Task: estimate the r2SCAN result for trigonal nickel scandium sulfide (NiScS2) (P3m1, #156).
Answer: CIE 1976 lightness 66, CIELAB red-green coordinate a* 2, CIELAB b* (+ yellow, − blue) 8 and chroma (C*_ab) 8

Task: estimate the r2SCAN+rVV10 result for monoclinic C3H8N2O (P2_1/c, #14).
Answer: electron effective mass m_n* (density of states) 2.3 m₀, conduction-band effective DOS at 300 K 8.7e+19 cm^-3, energy separation to the next conduction band 0.54 eV, m_h 15 m₀, DOS effective mass m*_DOS (holes) 21 m₀ and valence band effective density of states N_v at 300 K 2.4e+21 cm^-3